First-principles data

Formula	System	Theory	Remark	Binding energy offset of the magnesium 2p3/2 photoemission peak from the substrate's own peak [eV]
clean (100)-oriented MgO surface	surface Mg atom (bonded to 4 O, and to 2 F of the adsorbate; 0.2 Å above the adsorbate-free surface's top heavy atom) beside reacted CF2 (split into CO (with O from the slab, on Mg) and 2 × F (on Mg)), coverage 0.71 per nm²	HSE06 ΔSCF on r2SCAN+rVV10 geometries	its lab check passed, but had no case like this; other products may be lower	0.52